First-principles data

- MnP-type ZrTe [Pnma]: OFR2 density of states within about 0.2 eV of the Fermi level 0.407 states/eV per atom
- MnPt5Sb [P4/mmm, tetragonal], using the MnCu5Sb cell parameters: r2SCAN meta-GGA density of states within about 0.2 eV of the Fermi level 0.349 states/eV per atom, spin polarisation near the Fermi level 33.62 %, largest spin moment on one atom 3.930 μB, orbital moment of the most magnetic element 0.035 μB
- Sn5S2Se2Te [R3m, rhombohedral], +1.6% equibiaxial strain in (10-10): GAM calculated smallest direct gap 0.845 eV
- C4H10Se [P2_1, monoclinic], at 1 GPa: DFT-LDA mean electron mass 1.06 m_e